Calculated properties

- single N-for-O substitution in amorphous-phase InGaZnO₄, O site, original bond lengths 1.82 Å (Ga), 2.10 Å (In), 2.11 Å (In): HSE06 (relaxed in HSE06) (remark: a learned potential made the glass; not checked against measurements, and a related check on crystals missed; the RPA puts such levels lower in energy; one site in one model) transition level below conduction band (+1/-1) 0.80 eV